SnAgMg6 [P4/mmm, No. 123]
functional: r²SCAN
remark: doubtful
density of states within about 0.2 eV of the Fermi level: 0.320 states/eV per atom